First-principles data

CdZn2Te2Se (P3m1) by DFT-PBE => mass per unit volume 5.394 g cm⁻³, average nearest-neighbor distance ⟨dNN⟩ 2.619 Å, unit-cell parameter a 4.364 Å, c 10.78 Å, Se–neighbour distance averaged over the 4 closest atoms 2.581 Å, Te–neighbour distance averaged over the 4 closest atoms 2.737 Å
Zn3Si2GeP6 (P31m) by DFT-r2SCAN => mass per unit volume 3.641 g cm⁻³, average nearest-neighbor distance ⟨dNN⟩ 2.260 Å, unit-cell parameter a 6.553 Å, c 6.265 Å, Zn–neighbour distance averaged over the 4 closest atoms 2.323 Å
Zn12SeSTe10 (P1) by DFT-r2SCAN => mass per unit volume 5.528 g cm⁻³, average nearest-neighbor distance ⟨dNN⟩ 2.544 Å, unit-cell parameter a 7.363 Å, unit-cell edge length b 9.512 Å, c 10.42 Å, Se–neighbour distance averaged over the 4 closest atoms 2.488 Å
ScAlZnO4 (R3m) by DFT-PBE => mass per unit volume 4.287 g cm⁻³, average nearest-neighbor distance ⟨dNN⟩ 1.947 Å, Sc–neighbour distance averaged over the 6 closest atoms 2.141 Å
YInSc2Al2N6 (C2) by DFT-PBE => mass per unit volume 5.256 g cm⁻³, average nearest-neighbor distance ⟨dNN⟩ 2.141 Å, unit-cell parameter a 5.539 Å, unit-cell edge length b 9.524 Å, c 5.536 Å, lattice parameter β (conventional cell) 111.0 deg
Ag8S3O (F-43m) by DFT-PBE => mass per unit volume 5.457 g cm⁻³, average nearest-neighbor distance ⟨dNN⟩ 2.251 Å, unit-cell parameter a 10.59 Å, O–neighbour distance averaged over the 4 closest atoms 2.167 Å, S–neighbour distance averaged over the 4 closest atoms 2.334 Å
InAl2N3 (Cm) by DFT-PBE => mass per unit volume 4.768 g cm⁻³, average nearest-neighbor distance ⟨dNN⟩ 1.944 Å, unit-cell parameter a 12.08 Å, unit-cell edge length b 3.255 Å, c 7.723 Å, lattice parameter β (conventional cell) 104.7 deg
rock-salt indium nitride by DFT-PBE => mass per unit volume 8.199 g cm⁻³, average nearest-neighbor distance ⟨dNN⟩ 2.354 Å, In–neighbour distance averaged over the 6 closest atoms 2.354 Å [measured: InN (P63mc): density 6.81 g/cm³ (298 K)]
Nb4C5 (I4/m) by DFT-PBE => mass per unit volume 6.556 g cm⁻³, average nearest-neighbor distance ⟨dNN⟩ 2.162 Å, unit-cell parameter a 7.050 Å, c 4.400 Å, C–neighbour distance averaged over the 4 closest atoms 2.200 Å
ordered LiZn0.5Cd0.5As (P-4m2) by DFT-PBE => mass per unit volume 4.872 g cm⁻³, average nearest-neighbor distance ⟨dNN⟩ 2.645 Å, Cd–neighbour distance averaged over the 4 closest atoms 2.726 Å, Zn–neighbour distance averaged over the 4 closest atoms 2.605 Å
ordered Cd0.8Zn0.2Se0.2S0.8 (Cm) by DFT-PBEsol => mass per unit volume 4.992 g cm⁻³, average nearest-neighbor distance ⟨dNN⟩ 2.454 Å, unit-cell parameter a 13.53 Å, unit-cell edge length b 4.067 Å, c 10.03 Å, lattice parameter β (conventional cell) 119.4 deg
Mn3Fe2Pt3Ni4 (Pm) by DFT-PBEsol (remark: not the ground state) => mass per unit volume 12.49 g cm⁻³, average nearest-neighbor distance ⟨dNN⟩ 2.535 Å, unit-cell parameter a 5.163 Å, unit-cell edge length b 3.632 Å, c 8.160 Å, lattice parameter β (conventional cell) 107.7 deg
Ta3Nb3P4N2 (C2) by DFT-PBE => mass per unit volume 9.382 g cm⁻³, average nearest-neighbor distance ⟨dNN⟩ 2.410 Å, unit-cell parameter a 4.543 Å, unit-cell edge length b 11.18 Å, c 7.153 Å, lattice parameter β (conventional cell) 108.5 deg
CsYHgS3 (Cmcm) by DFT-r2SCAN => mass per unit volume 4.951 g cm⁻³, average nearest-neighbor distance ⟨dNN⟩ 2.732 Å, unit-cell parameter a 4.141 Å, unit-cell edge length b 15.66 Å, c 10.73 Å, S–neighbour distance averaged over the 3 closest atoms 2.693 Å
ordered Ba0.5Ca1.5ZnN2 (Amm2) by DFT-PBE => mass per unit volume 4.050 g cm⁻³, average nearest-neighbor distance ⟨dNN⟩ 2.082 Å, unit-cell parameter a 5.325 Å, unit-cell edge length b 5.383 Å, c 12.71 Å, Ca–neighbour distance averaged over the 5 closest atoms 2.633 Å
Ca2TiNbO6 (P4/mmm) by DFT-PBE => mass per unit volume 4.240 g cm⁻³, average nearest-neighbor distance ⟨dNN⟩ 2.111 Å, unit-cell parameter a 3.958 Å, c 7.924 Å, Ca–neighbour distance averaged over the 12 closest atoms 2.804 Å
In2AlGaO6 (R3) by DFT-PBEsol => mass per unit volume 6.180 g cm⁻³, average nearest-neighbor distance ⟨dNN⟩ 1.987 Å, unit-cell parameter a 5.294 Å, c 14.03 Å, Al–neighbour distance averaged over the 6 closest atoms 1.957 Å, Ga–neighbour distance averaged over the 6 closest atoms 2.006 Å
beta-quartz germanium dioxide by DFT-PBE => mass per unit volume 3.441 g cm⁻³, average nearest-neighbor distance ⟨dNN⟩ 1.750 Å, unit-cell parameter a 5.426 Å, c 5.941 Å, Ge–neighbour distance averaged over the 4 closest atoms 1.750 Å [measured: GeO2 (amorphous): density 3.604 g/cm³]
TaW3 (Fm-3m) by DFT-PBEsol => mass per unit volume 18.91 g cm⁻³, average nearest-neighbor distance ⟨dNN⟩ 2.754 Å, unit-cell parameter a 6.360 Å, W–neighbour distance averaged over the 8 closest atoms 2.754 Å, Ta–neighbour distance averaged over the 8 closest atoms 2.754 Å
Ba4ZrTiSn2O12 (I4/mmm) by DFT-PBE => mass per unit volume 6.506 g cm⁻³, average nearest-neighbor distance ⟨dNN⟩ 2.221 Å, unit-cell parameter a 5.872 Å, c 16.55 Å, Ti–neighbour distance averaged over the 6 closest atoms 2.011 Å, Zr–neighbour distance averaged over the 6 closest atoms 2.117 Å
ordered W0.25Mo0.75S0.5Te1.5 (Pm) by rev-vdW-DF2 => mass per unit volume 7.628 g cm⁻³, average nearest-neighbor distance ⟨dNN⟩ 2.572 Å, unit-cell parameter a 5.943 Å, unit-cell edge length b 3.442 Å, c 13.85 Å, lattice parameter β (conventional cell) 90.02 deg
Gd4O4SeS (P2/m) by DFT-PBE => mass per unit volume 7.495 g cm⁻³, average nearest-neighbor distance ⟨dNN⟩ 2.439 Å, Se–neighbour distance averaged over the 6 closest atoms 2.982 Å, S–neighbour distance averaged over the 6 closest atoms 2.955 Å
LaYAl2O6 (P4/mmm) by DFT-PBEsol => mass per unit volume 6.054 g cm⁻³, average nearest-neighbor distance ⟨dNN⟩ 2.015 Å, La–neighbour distance averaged over the 12 closest atoms 2.653 Å, Y–neighbour distance averaged over the 12 closest atoms 2.619 Å
Co4NiCu (Cm) by DFT-PBE => mass per unit volume 8.970 g cm⁻³, average nearest-neighbor distance ⟨dNN⟩ 2.448 Å, unit-cell parameter a 9.180 Å, unit-cell edge length b 2.511 Å, c 5.955 Å, lattice parameter β (conventional cell) 105.1 deg
NbW (Pm-3m) by DFT-PBE => mass per unit volume 13.58 g cm⁻³, average nearest-neighbor distance ⟨dNN⟩ 2.801 Å, Nb–neighbour distance averaged over the 8 closest atoms 2.801 Å, W–neighbour distance averaged over the 8 closest atoms 2.801 Å
Ti3GeO8 (P3m1) by DFT-PBEsol => mass per unit volume 2.035 g cm⁻³, average nearest-neighbor distance ⟨dNN⟩ 1.776 Å, unit-cell parameter a 5.830 Å, c 9.541 Å, Ti–neighbour distance averaged over the 4 closest atoms 1.801 Å
Ta3SbO8F4 (Fmmm) by DFT-PBEsol => mass per unit volume 6.032 g cm⁻³, average nearest-neighbor distance ⟨dNN⟩ 1.938 Å, unit-cell parameter a 7.870 Å, unit-cell edge length b 7.911 Å, c 15.36 Å, Ta–neighbour distance averaged over the 6 closest atoms 1.953 Å
Ti2Fe4SnC (P4/mmm) by DFT (LDA) => mass per unit volume 8.406 g cm⁻³, average nearest-neighbor distance ⟨dNN⟩ 2.394 Å, Sn–neighbour distance averaged over the 8 closest atoms 2.527 Å, C–neighbour distance averaged over the 8 closest atoms 2.349 Å
magnesium molybdate (Cmcm) by DFT-PBEsol => mass per unit volume 3.898 g cm⁻³, average nearest-neighbor distance ⟨dNN⟩ 1.813 Å, unit-cell parameter a 5.732 Å, unit-cell edge length b 8.617 Å, c 6.357 Å, Mo–neighbour distance averaged over the 4 closest atoms 1.772 Å
YInAlGaO6 (R3) by DFT-PBEsol => mass per unit volume 6.159 g cm⁻³, average nearest-neighbor distance ⟨dNN⟩ 1.968 Å, unit-cell parameter a 5.278 Å, c 13.29 Å, In–neighbour distance averaged over the 6 closest atoms 2.212 Å, Y–neighbour distance averaged over the 6 closest atoms 2.303 Å
Na4MnNiCl8 (P2/m) by DFT-PBE => mass per unit volume 2.578 g cm⁻³, average nearest-neighbor distance ⟨dNN⟩ 2.572 Å, unit-cell parameter a 6.936 Å, unit-cell edge length b 3.803 Å, c 11.95 Å, lattice parameter β (conventional cell) 90.84 deg
yttrium scandate (Pnma) by DFT-PBEsol => mass per unit volume 4.994 g cm⁻³, average nearest-neighbor distance ⟨dNN⟩ 2.109 Å, unit-cell parameter a 5.690 Å, unit-cell edge length b 7.878 Å, c 5.395 Å, Y–neighbour distance averaged over the 8 closest atoms 2.470 Å [measured: density 4.931 g/cm³ (perovskite, from unit-cell volume)]